According to GAM, Hg substituting for Al in FeAlGe (P4/nmm) (1 in 8) has a density of states within about 0.4 eV of the Fermi level of 0.753 states/eV per atom, a spin polarisation near the Fermi level of -36.09 %, a net spin moment of the cell of 11.85 μB and a largest spin moment on one atom of 1.903 μB.
According to HSE, N-site C in LaIrSiN (P4/nmm, No. 129) (1 in every 8 substituted) has a density of states within about 0.4 eV of the Fermi level of 0.222 states/eV per atom.
According to GGA-PBEsol, ScCuOS (R-3m, No. 166) has an elastic constant C13 of 94.75 GPa, an elastic constant C33 of 220.1 GPa, an elastic constant C44 of 72.31 GPa, a Poisson's ratio (Hill average) of 0.314, a longitudinal speed of sound in a polycrystal of 6.619 km/s and a transverse speed of sound in a polycrystal of 3.449 km/s.
According to PBEsol+D3(BJ), a (11-20) slab of CsKCd2Sb2 (P-3m1, No. 164) (film thickness 7.2 Å) has an electron affinity of 3.22 eV.
According to r2SCAN+rVV10, a sheet of AgBSe2 (P-1, No. 2) (1 ML) (remark: doubtful: it includes the strain energy of another functional's geometry) has a formation energy of 0.00 eV/atom.
At the r²SCAN level, Ti-site vanadium in Mg2TiO4 (Pbam, No. 55) (1 in every 4 substituted) shows a net spin moment of the cell of 1 μB and a largest spin moment on one atom of 0.840 μB.
At the r2SCAN+SOC level, a (110) slab of CaAuBi (F-43m, No. 216) (film thickness 19.4 Å) shows a theoretical band gap of 0.00 eV.
At the r2SCAN+rVV10 level, NiNb2S6 (C2/m, No. 12) shows a lattice constant a of 11.91 Å, a lattice constant b of 3.281 Å and a lattice constant c of 9.877 Å.
At the OFR2 level, La2Ir2RhHg (C2/m, No. 12) shows a density of states within about 0.4 eV of the Fermi level of 0.701 states/eV per atom.
According to SCAN+rVV10, a neutral Al monovacancy in ScGa2AlN4 (Cmmm, No. 65) (32-atom cell, μi = μi(pure element)) (remark: doubtful: it includes the strain energy of another functional's geometry) has a formation energy of 8.98 eV.
According to PET-MAD-S 1.6 (machine-learned potential), Na2ThF6 (P-31m) has an elastic constant C44 of 33.82 GPa, a Poisson's ratio (Hill average) of 0.305, a longitudinal speed of sound in a polycrystal of 3.714 km/s, a transverse speed of sound in a polycrystal of 1.968 km/s and an elastic Debye temperature of 262.2 K.
According to PBEsol+SOC, 3R-LiTiS2 (R-3m) has a density of states within about 0.4 eV of the Fermi level of 0.542 states/eV per atom.